DFT results

formula  symmetry  functional  electronic permittivity  refractive index  birefringence  reflectance below the gap  electronic polarisability [Å³ per formula unit]
ZrVSi2O7  C2  DFT-HSE06  3.31  1.82  0.065  0.084  13.4